Computed values

PET-OMat-S (machine-learned potential) predicts that hexagonal Y3MnAl3Ge2 in P-62m (remark: not the ground state) has a bulk modulus of 67 GPa.
PBEsol gives orthorhombic Zr6N2O in Pnnm a bulk modulus of 166 GPa.
PET-MAD-S 1.6 (machine-learned potential) predicts that hexagonal Rh3Cu in P-6m2 has a bulk modulus of 223 GPa.
PBEsol gives MgScPt in Pnma a bulk modulus of 95 GPa.
MACE-MPA-0 (machine-learned potential) predicts that cubic Ba3AlO in Pm-3m has a bulk modulus of 32 GPa.
MACE-MPA-0 (machine-learned potential) gives monoclinic FeTaNbO6 in Cm a bulk modulus of 105 GPa.
SevenNet-l3i5 (machine-learned potential) gives cubic K2NaIrH6 in Fm-3m a bulk modulus of 35 GPa.
SevenNet-l3i5 (machine-learned potential) predicts that rhombohedral Pt3TiNi2Al9 in R3 has a bulk modulus of 122 GPa.
SevenNet-0 (machine-learned potential) gives tetragonal Mn2FeCo in I-4m2 a bulk modulus of 194 GPa.
PET-OMat-S (machine-learned potential) predicts that rhombohedral CuNiAl12 in R-3 has a bulk modulus of 91 GPa.
HSE06 predicts that monoclinic Ta2Pt2SiGe in Pm has a bulk modulus of 210 GPa.
PBEsol predicts that monoclinic MgHg3STe3 in Pm has a bulk modulus of 42 GPa.